{"compound": "Pb1 S1 Se2 Sn2(110) surface", "space_group": "I4/mmm, no. 139", "system": "8.9 Å thin film", "method": "LDA", "remark": "doubtful: it includes the strain energy of another functional's geometry", "surface energy [J/m²]": 0.43}
{"compound": "Ga1 Rh2 Sc4", "space_group": "R3̄m, no. 166", "system": "point defect Al_Ga, 1 out of 4", "method": "r²SCAN", "ΔE_sub [eV]": 0.37}
{"compound": "Ga2Al3P5", "space_group": "C2", "system": "(100) surface, 12.9 Å film", "method": "HSE03", "calculated band gap [eV]": 0.96}
{"compound": "La1 Pd2 Sb2 Zr1", "space_group": "P3̄m1, no. 164", "method": "r²SCAN", "V/N [Å3/atom]": 22.7}
{"compound": "Cd2 Hg4 S3 Se3", "space_group": "Cm, no. 8", "method": "r²SCAN", "a-axis length [Å]": 18.54, "unit-cell parameter b [Å]": 4.278, "lattice parameter c [Å]": 8.554, "conventional unit cell angle β [deg]": 103.3}
{"compound": "Br6 Ge2 Pb1", "space_group": "C2/m, no. 12", "system": "two-dimensional (2D) nanosheet, layer number N = 1", "method": "rVV10", "calculated band gap [eV]": 2.37}
{"compound": "Al2 Co3 Ga1", "space_group": "P4/mmm, no. 123", "method": "r²SCAN", "density of states N(E) averaged over approximately EF ± 0.4 eV [states/eV per atom]": 0.500}
{"compound": "Zr2ZnIn", "space_group": "P4/mmm", "method": "PET-MAD-S 1.6 (machine-learned potential)", "remark": "without LO-TO splitting", "highest optical phonon frequency at Γ [1/cm]": 194}
{"compound": "Ta2W2Mo", "space_group": "R-3m", "system": "V substituting for W, 1 in 14", "method": "r2SCAN+SOC", "density of states N(E) averaged over approximately EF ± 0.4 eV [states/eV per atom]": 0.622}
{"compound": "Ba1 Ca8 Sr4(110) surface", "space_group": "C2/m, no. 12", "system": "5.2 Å thin film", "method": "HSE06", "calculated band gap [eV]": 0.00}
{"compound": "WFe2Al", "space_group": "P4/mmm", "system": "(110) surface, 8.1 Å film", "method": "HSEsol", "remark": "doubtful: it includes the strain energy of another functional's geometry", "surface energy [J/m²]": 2.90}
{"compound": "Ta2WAl", "space_group": "P4/mmm", "system": "(110) surface, 7.0 Å film", "method": "vdW-DF3-opt2", "WF [eV]": 5.05}